Formula; Space group; Case; Method; Remark; Overall reaction energy per atom removed [eV]
AlF3 bulk phase; R-3c; etch reaction AlF3(s) + TMEDA(g) → AlF3(TMEDA)(g) (TMEDA = tetramethylethylenediamine); RPBE//r2SCAN+rVV10; only r2SCAN+rVV10 has a lab check's verdict; 0.49
β-ZrF4(100) plus one ZrF4 formula unit; -; reaction Zr* + 4 F* + 2 Hhfac(g) → ZrF2(hfac)2(g) + 2 HF(g) at the added Zr atom (originally bonded to 6 F), 1.54 nm² surface cell; r2SCAN+rVV10; this method missed its lab check on which materials etch; 1.62
surface-fluorinated α-Al2O3(0001), 15.3 F nm⁻²; -; reaction Al* + 3 F* + en(g) → Al vacancy + AlF3(en)(g) (en = ethylenediamine) at a top Al atom (originally bonded to 3 O and 3 F), 1.37 nm² surface cell; HSE06-D3(BJ)//r2SCAN+rVV10; not checked against measurements; 2.51
β-ZrF4 (-111) surface; -; reaction Zr* + 4 F* + 3 HBr(g) → Zr vacancy + ZrFBr3(g) + 3 HF(g) at a top Zr atom (originally bonded to 6 F), 1.80 nm² surface cell; rev-vdW-DF2//r2SCAN+rVV10; r2SCAN+rVV10 missed its lab check on which materials etch; 2.68
amorphous HfO2 film surface carrying 6.7 fluorine atoms per nm²; -; reaction Hf* + 4 F* + 4 HBr(g) → Hf vacancy + HfBr4(g) + 4 HF(g) at a top Hf atom (originally bonded to 5 F and 1 O), 1.19 nm² surface cell; ωB97M-V//r2SCAN+rVV10; "r2SCAN+rVV10 missed its lab check on which materials etch; one patch of a glass that a learned potential made; the surface is metastable, as it has a lower form"; 5.26